First-principles data

crystal & symmetry & functional & DOS near E$_F$ (about ±0.2 eV) [states/eV per atom] & average band velocity magnitude at E$_F$ [10⁵ m/s] \\
\hline
IrS$_2$ & P$\bar{3}$m1, no. 164 & optB88-vdW & 0.529 & 4.244 \\